## Mo at the Σ5 (001) twist grain boundary in fcc Ir, 1.35 solute atoms per nm²
PBEsol results
remark: the same calculation in r2SCAN missed its lab check
E_seg at the most stable site (reference: most stable site in bulk Ir, negative = bound): -0.19 eV